1. SnSiO4 [C2]: DFT (PBE) ΔE_f -2.04 eV per atom
2. Hf5Al2C3 [R-3m]: DFT (PBE) ΔE_f -0.81 eV per atom